Computed values

r2SCAN run on GaNbO4 (gallium orthoniobate) (P2_1/c) finished: net spin moment = 0.00 μB/atom
r2SCAN run on SnGa2In6Ni9 (P6/mmm) finished: calculated band gap = 0.00 eV
r2SCAN run on CuHf5Sb3 (P6_3/mcm) finished: V/N = 20.0 Å³ per atom
HSE06 run on KAg3Sn4Si6As12 (R3m) finished: calculated band gap = 0.50 eV
HSE06 run on CuAlSi2P4 (I-4) finished: N_v*K* (electrons, HSE06) = 1.7, HSE06 conduction-band effective mass in the light-mass direction = 0.30 m_0, m_e* (HSE06, heaviest direction) = 0.75 m_0, HSE06 minimum direct CB1–CB2 splitting near the CBM = 0.12 eV, assured HSE06 conduction-band complexity factor = 1.3, assured electron density-of-states effective mass (HSE06) = 0.46 m_0
AMSET without the carriers' screening of phonons (r²SCAN's bands fitted to HSE06's, with spin-orbit coupling) run on SnSb2Te4 (R-3m), temperature: 600, bands: hse06, carriers: holes, doping: 19 finished: hole POP scattering rate at 600 K (undoped crystal) = 51.4 per ps, Seebeck coefficient calculated with AMSET at 600 K and a hole concentration of 10¹⁹ cm⁻³ = 286 μV K⁻¹
r2SCAN run on SrMg5P4 (P-3m1) finished: density ρ = 2.61 g/cc, ΔE vs. competing phases = 26 meV/atom, E_coh = 3.36 eV atom⁻¹
r2SCAN run on LaSiSb(021) slab (Cmcm) finished: workfunction = 4.36 eV
HSE06 run on Ir2SiS3 (P2_1) finished: calculated minimum direct band gap = 1.55 eV, calculated E_gap with SO coupling = 0.37 eV, density ρ = 9.28 g/cc, ΔE vs. competing phases = 14 meV/atom
r²SCAN+rVV10 run on Bi8Se (P-3m1) finished: width of the hyperbolic energy window = 0.00 eV, CIE 1976 a,b chroma = 1, perceptual lightness L* = 95, red–green coordinate a* = -1, color coordinate b* = 0.0, lowest of the three principal plasma energies = 6.80 eV
r2SCAN run on Hf5N4 (P-3m1) finished: net spin moment = 0.00 μB/atom
r²SCAN+rVV10 run on OF2 (oxygen difluoride) (Imm2), (001) surface finished: surface energy σ = 0.11 J/m²